Calculated properties

r²SCAN gives Ru2BaO8 (C2/m, no. 12) a ΔHf of -1.3 eV per atom.